Simulation summary

Crystal; Space group; Case; Theory; Remark; Surface energy [J/m2]
zinc-blende InSb; F-43m; (110) surface, 13.7 Å film; PET-OMat-S (machine-learned potential); -; 0.35
(10-10) cinnabar-type CdTe surface; P3_221; 13.3 Å film; GGA-PBE; -; 0.30
(100) rock-salt GeTe surface; -; 18.0 Å film; MACE-MPA-0 (machine-learned potential); doubtful: the cells may differ in a second way, such as a distortion that only some of them made, so their differences needn't come from the stated change; 0.07
(010) Ta2O5 surface; Cmmm; 19.7 Å film; PET-OMat-S (machine-learned potential); -; 0.63